tetragonal Sc$_2$Zn (I4/mmm, #139), (100) facet, thickness t = 6.5 Å by LDA → work function 2.64 eV
TaSi2C3 (Cm), neutral Ta-on-Si antisite (site 3 of 4), 36-atom cell, from the pure elements by r²SCAN → formation energy 0.49 eV
monoclinic Li$_2$PbSnS$_2$Se$_2$ (C2, #5), O$_\text{S}$, 1/8 substitution by r²SCAN → substitution energy -1.20 eV
SrRh2As2 (I4/mmm), (100) surface, 8.1 Å film by LDA (remark: doubtful: it includes the strain energy of another functional's geometry) → surface energy 1.11 J/m2
wurtzite CdS (P63mc), Ti substituting for Cd, 12.5% Ti by r²SCAN → lattice constant a 4.153 Å, lattice constant c 6.741 Å, mean distance from the doped site to its 4 nearest neighbours 2.473 Å, change in volume per atom -0.884 %
orthorhombic GaAl$_2$As$_3$ (Cmc2$_1$, #36) by LDA → hole mass (harmonic mean over directions) 0.216 m_e
Ti$_4$Al$_3$, thin (0001)-oriented layer, roughly 11 angstroms thick by GGA-PBEsol → work function 4.37 eV
orthorhombic ZrGe$_2$Si$_3$N$_8$ (Imm2, #44), neutral Zr$_\text{Ge}$, 28-atom supercell, elemental reference states by GGA-PBEsol → formation energy -2.06 eV
trigonal Pd$_2$NiSb$_6$ (P-31m, #162) by r²SCAN → lattice constant a 6.668 Å, lattice constant c 5.422 Å, density 7.971 g/cm³, mean distance to the nearest neighbour 2.621 Å, shortest distance between two atoms 2.603 Å
tetragonal TiTaCo$_2$Al$_4$ (P4mm, #99) by HSE → computed band gap 0.00 eV
tetragonal Ta$_3$Nb$_4$Mn (P4/mmm, #123), (110) facet, thickness t = 6.8 Å by r²SCAN (remark: doubtful: the cells may be in different spin or electronic states, so their differences needn't come from the stated change) → surface energy 2.24 J/m2
tetragonal Y$_2$NiZn (P4/mmm, #123), (110) facet, thickness t = 7.2 Å by r²SCAN → mean distance to the nearest neighbour 2.879 Å, distance between the film's outermost nuclei 4.887 Å, shortest distance between two atoms 2.692 Å
triclinic ordered Ge$_{2.5}$Si$_{2.5}$C (P1, #1), neutral V$_\text{C}$ (next to 1 Ge and 3 Si), 24-atom supercell, elemental reference states by vdW-DF (remark: doubtful: it includes the strain energy of another functional's geometry) → formation energy -1.25 eV
M-yttrium tantalate, Cu$_\text{Ta}$, 12.5% Cu doping by r²SCAN → net spin moment of the cell 2 μB, largest spin moment on one atom 0.656 μB
ScRh2Si2 (I4/mmm), (100) surface, 7.9 Å film by BLYP → work function 4.12 eV
orthorhombic Ba$_3$CaCo$_2$Na$_2$N$_2$ (Fmmm, #69) by SevenNet-0 (machine-learned potential) → shear modulus (Hill average) 15.24 GPa, Young's modulus (Hill average) 40.16 GPa, highest zone-centre vibration of the computed cell 779.3 cm⁻¹, Poisson's ratio (Hill average) 0.317, longitudinal speed of sound in a polycrystal 3.635 km/s, transverse speed of sound in a polycrystal 1.880 km/s